Calculated properties

Calculations on cubic strontium stannate (space group Pm-3m, No. 221) with rigid-ion Morse (force field) yield a bulk elastic modulus of 155 GPa. Calculations on SnSi2Ge3 (space group Cm, No. 8) with MACE-MPA-0 (machine-learned potential) yield a bulk elastic modulus of 64 GPa. Calculations on Ru3Rh (space group Imm2, No. 44) with PET-OMat-S (machine-learned potential) yield a bulk elastic modulus of 285 GPa. Calculations on Al7P3Sb4 (space group C2) with PET-OMat-S (machine-learned potential) yield a bulk elastic modulus of 61 GPa. Calculations on Sn5Si3 (space group P-43m, No. 215) with GGA-PBEsol yield a bulk elastic modulus of 55 GPa. Calculations on W4Ta3Mo (space group Pm, No. 6) with PET-OMat-S (machine-learned potential) yield a bulk elastic modulus of 239 GPa. Calculations on AlIn5P5As (space group P1, No. 1) with PET-OMAD-S (machine-learned potential) yield a bulk elastic modulus of 65 GPa. With SevenNet-l3i5 (machine-learned potential), we obtain for MoSi2C3 (space group Imm2) a bulk elastic modulus of 252 GPa. Calculations on Ta2Nb2CN3 (space group P3m1) with PET-OMat-S (machine-learned potential) yield a bulk elastic modulus of 321 GPa. With MACE-MPA-0 (machine-learned potential), we obtain for Sn8Sb4BrCl3 (space group R-3m, No. 166) a bulk elastic modulus of 31 GPa. With SevenNet-0 (machine-learned potential), we obtain for Ta2VC3 (space group Immm, No. 71) a bulk elastic modulus of 332 GPa. With MACE-MPA-0 (machine-learned potential), we obtain for NdMn6Si5Ge (space group P6mm, No. 183) a bulk elastic modulus of 116 GPa. Calculations on ScCu2N2Cl (space group P-6m2, No. 187) with GGA-PBEsol yield a bulk elastic modulus of 136 GPa. Calculations on MgCuPI (space group Pmm2, No. 25) with GGA-PBE yield a bulk elastic modulus of 37 GPa. Calculations on InGa2Al3As4P2 (space group P1, No. 1) with PET-OMAD-S (machine-learned potential) yield a bulk elastic modulus of 68 GPa. With GGA-PBEsol, we obtain for In2Al3As5 (space group R3m, No. 160) a bulk elastic modulus of 65 GPa. Calculations on SiGe3 (space group P-4m2, No. 115) with MACE-MPA-0 (machine-learned potential) yield a bulk elastic modulus of 76 GPa. With SevenNet-0 (machine-learned potential), we obtain for ZnCdSe2O6 (space group P21/c) a bulk elastic modulus of 72 GPa. Calculations on ScHfZr3AlN2 (space group P3m1, No. 156) with SevenNet-l3i5 (machine-learned potential) yield a bulk elastic modulus of 133 GPa. Calculations on Zn5S2Se2Te (space group Imm2, No. 44) with Stillinger-Weber (force field) yield a bulk elastic modulus of 87 GPa. Calculations on Al3GaN2P2 (space group P3m1) with PET-OMAD-S (machine-learned potential) yield a bulk elastic modulus of 109 GPa. With DFT-LDA, we obtain for Li2ZrMoO6 (space group R-3) a bulk elastic modulus of 145 GPa. With PET-OMat-S+D3(BJ) (machine-learned potential), we obtain for GaAl2AsSb2 (space group P3m1, No. 156) a bulk elastic modulus of 58 GPa. With GGA-PBE, we obtain for Al5PAs3Sb (space group Imm2, No. 44) a bulk elastic modulus of 66 GPa.